DFT results

crystal & space group & theory & result \\
\hline
Ba-Ag-In compound Ba₂AgIn & P2₁/m, No. 11 & r2SCAN & first-neighbor distance r(Ag–In) 2.86 Å; first-neighbor distance r(Ba–Ag) 3.39 Å \\
Ir2ZnSi & P4/mmm & r2SCAN & formation energy from the elements -0.5 eV per atom \\
CrFe₃O₂₄P₆Sb₂ & R3, No. 146 & r2SCAN+U & in-plane (ab) hole effective mass 18 m_0; effective hole mass along the crystallographic c axis 24 m_0 \\
La4GeAs2Se & P2/m & r2SCAN+rVV10 & Im ε_inter at ħω = 3 eV 7.4; Im ε_inter at ħω = 5 eV 7.5 \\
Ba-Mg-Ga compound Ba₃MgGa₄ & Pmmn, No. 59 & r2SCAN & avg. Im ε_inter for λ from 800 to 2500 nm 24 \\
chromium palladium phosphide (CrPdP) & P-62m, No. 189 & r2SCAN & average Bader volume per Cr atom 10.8 Å3; average Bader volume per Pd atom 15.8 Å3; average Bader volume per P atom 16.0 Å3 \\
BaNRhSi & P4/nmm, No. 129 & r2SCAN & principal component of the electric field gradient at the barium site 2.21 ×10²¹ V/m²; Ba-site field-gradient asymmetry parameter 0.00; size of the Ba NMR quadrupolar coupling CQ 12.6 MHz; maximum barium nuclear quadrupole resonance (NQR) frequency 6.29 MHz; principal component of the electric field gradient at the rhodium site 9.64 ×10²¹ V/m²; Rh-site field-gradient asymmetry parameter 0.00 \\
C12H24CdN10O10 & P-1 & r2SCAN+rVV10 & single-crystal elastic constant C11 23.1 GPa; single-crystal elastic constant C12 16.9 GPa; single-crystal elastic constant C13 13.3 GPa; single-crystal elastic constant C22 28.6 GPa; single-crystal elastic constant C23 19.4 GPa; single-crystal elastic constant C33 71.6 GPa \\
Sc-Rh-Ir-Al compound Sc₂RhIrAl₄ & Amm2, No. 38 & r2SCAN & first-neighbor distance r(Ir–Al) 2.51 Å; first-neighbor distance r(Rh–Al) 2.51 Å; first-neighbor distance r(Sc–Rh) 2.66 Å; first-neighbor distance r(Sc–Ir) 2.69 Å \\
NdRu2P2 & I4/mmm & r2SCAN & avg. Im ε_inter for λ from 800 to 2500 nm 17 \\
gadolinium yttrium iron oxide (Gd₃YFe₄O₁₂) & Pm, No. 6 & r2SCAN+U & electron effective mass along the c axis 2.6 m_0; conduction-band effective mass along a 8.1 m_0; me*[010] 9.3 m_0 \\
PbMn2Br6 & C2/m & r2SCAN+U+rVV10 & energy above the hull (EAH) 31 meV/atom; theoretical density 4.91 g/cm^3; formation energy per atom including spin-orbit coupling -1.126 eV per atom \\